At the r²SCAN level, CaSc2O3 [P-3m1, #164] shows a cell volume per atom of 12 Å³/atom.

According to r²SCAN, SrRu2Te5 [Cmcm, #63] has a cell volume per atom of 28 Å³/atom.

At the r²SCAN level, InTi3N3 [P4/mmm] shows a cell volume per atom of 13 Å³/atom.

At the r2SCAN+U level, Mg4VO5 [I4/mmm, #139] shows a cell volume per atom of 9 Å³/atom.

According to r²SCAN, Mo3BN5 [P-1] has a cell volume per atom of 10 Å³/atom.

At the r2SCAN+rVV10 level, BaTaNS2 [P4mm, #99] shows a cell volume per atom of 21 Å³/atom.

According to r2SCAN+rVV10, YCrS3 [Pnma, #62] has a cell volume per atom of 19 Å³/atom.

According to r²SCAN, Fe2AlSn [P4/nmm, #129] has a cell volume per atom of 16 Å³/atom.

According to r2SCAN+U+rVV10, TiSbCO5 [C2/m, #12] has a cell volume per atom of 13 Å³/atom.

At the r²SCAN level, La2Pd3Ge [R-3m, #166] shows a cell volume per atom of 20 Å³/atom.

At the r²SCAN level, SrCrCoPdP3 [Pbcm, #57] shows a cell volume per atom of 17 Å³/atom.

At the r²SCAN level, Li2BeCl4 [Fddd] shows a cell volume per atom of 21 Å³/atom.

According to r²SCAN, Li7Mn4Te8 [P3m1, #156] has a cell volume per atom of 24 Å³/atom.

According to r2SCAN+rVV10, Ag3RuCl6 [P-31c, #163] has a cell volume per atom of 22 Å³/atom.

According to r2SCAN+rVV10, Zn2MnWS6 [P3] has a cell volume per atom of 20 Å³/atom.

At the r²SCAN level, SrZnGa2S5 [R-3c, #167] shows a cell volume per atom of 23 Å³/atom.